First-principles data

Calculations on a surface Ga atom (bonded to 5 O; 1.7 Å below the adsorbate-free surface's top heavy atom) beside reacted AlMe2Cl (split into CH3AlCl (on Ga and O) and CH3 (on Ga)) on clean β-Ga₂O₃(010) surface (coverage 0.73 × 10¹⁴ cm⁻²) with HSE06 ΔSCF on r2SCAN+rVV10 geometries (remark: its lab check passed, but had no case like this; the surface is metastable, as it has a lower form; its calibration, in a metal, may not carry over; other products may be lower) yield a Ga 2p3/2 BE (vs. E_vac of the adsorbate-free surface, one-point calibration to experiment) of 1123.72 eV.
With PBEsol ΔSCF on r2SCAN+rVV10 geometries, we obtain for a surface Ga atom (bonded to 3 N, and to F of the adsorbate; 0.1 Å below the adsorbate-free surface's top heavy atom; one of 2 alike) beside the adsorbed product of the step WF6 → WF5* + F* on clean (101̄0)-oriented GaN surface (coverage 1.01 × 10¹⁴ cm⁻²) (remark: its lab check passed, but had no case like this; its calibration, in a metal, may not carry over; the product may have lower forms) a Ga 2p3/2 BE (vs. E_vac of the adsorbate-free surface, one-point calibration to experiment) of 1121.96 eV.
Calculations on a surface Ga atom (bonded to 3 As, and to S of the adsorbate; 0.2 Å below the adsorbate-free surface's top heavy atom) beside the adsorbed product of the step H2S → SH* + H* (H2S dissociates at a bond to H) on clean (110)-oriented GaAs surface (coverage 0.74 × 10¹⁴ cm⁻²) with PBEsol ΔSCF on r2SCAN+rVV10 geometries (remark: its lab check passed, but had no case like this; its calibration, in a metal, may not carry over; the product may have lower forms) yield a Ga 2p3/2 BE (vs. E_vac of the adsorbate-free surface, one-point calibration to experiment) of 1121.61 eV.
Calculations on a surface Ga atom (bonded to 3 O, and to O of the adsorbate; 0.9 Å below the adsorbate-free surface's top heavy atom) beside the adsorbed product of the step O-H* + O-AlMe(OiPr)* → (O)2Al(OiPr)* + CH4 (earlier: AlMe2(OiPr) monomer binds at O-H and loses Me as CH4) on amorphous InGaZnO4 with 6.9 OH per nm² (coverage 0.86 per nm²) with PBEsol ΔSCF on r2SCAN+rVV10 geometries (remark: its lab check passed, but had no case like this; one small patch, and a learned potential made the glass; the surface is metastable, as it has a lower form; its calibration, in a metal, may not carry over; the product may have lower forms) yield a Ga 2p3/2 BE (vs. E_vac of the adsorbate-free surface, one-point calibration to experiment) of 1122.52 eV.
With r2SCAN ΔSCF on r2SCAN+rVV10 geometries, we obtain for a Ga atom (bonded to 3 C, and to O of the surface) of intact adsorbed GaEt3 on clean (100)-oriented MgO surface (coverage 0.71 × 10¹⁴ cm⁻²) (remark: its lab check passed, but had no case like this; its calibration, in a metal, may not carry over) a Ga 2p3/2 BE (vs. E_vac of the adsorbate-free surface, one-point calibration to experiment) of 1120.68 eV.
With r2SCAN ΔSCF on r2SCAN+rVV10 geometries, we obtain for a Ga atom (bonded to 3 Cl, and to O of the surface) of intact adsorbed GaCl3 on hydroxylated α-quartz SiO₂(0001) (9.7 geminal OH/nm²) (coverage 0.70 × 10¹⁴ cm⁻²) (remark: its lab check passed, but had no case like this; its calibration, in a metal, may not carry over) a Ga 2p3/2 BE (vs. E_vac of the adsorbate-free surface, one-point calibration to experiment) of 1124.42 eV.
Calculations on a Ga atom (bonded to 3 C, and to F of the surface) of intact adsorbed GaMe3 on (0001) surface of AlN with three fluorine atoms for every four outermost aluminum atoms (coverage 1.00 × 10¹⁴ cm⁻²) with r2SCAN ΔSCF on r2SCAN+rVV10 geometries (remark: its lab check passed, but had no case like this; the slab has an unscreened polarization field; the slab's own field lowers the top's lines by roughly 0.55 eV against the substrate's; its calibration, in a metal, may not carry over; at best metastable, as a reacted form is lower; a bond of the surface opens) yield a Ga 2p3/2 BE (vs. E_vac of the adsorbate-free surface, one-point calibration to experiment) of 1123.75 eV.